AM05 gives tetragonal Rb2TlCl5 (space group I4mm, tetragonal) (remark: without LO-TO splitting) a highest zone-center phonon of 275 cm-1.